r2SCAN run on Y2ScMg (Imm2) finished: formation energy = 0.00 eV per atom
r2SCAN run on CaAu4Ge2 (C2/m) finished: unscreened plasma energy of free electrons = 4.12 eV, least unscreened plasma energy over polarisations = 3.08 eV, lowest plasmon = 11.78 eV, plasmonic quality −ε1/ε2 at 633 nm = 0.17, sunlight absorbed by an opaque piece = 40 %, daylight through a 10 nm film = 20 %
r2SCAN run on EuSeO4 (Cmcm) finished: volume = 16.2 Å³ per atom
r2SCAN+rVV10 run on Tl2PtBr4Cl2 (C2/m) finished: mean electron effective mass = 0.54 electron masses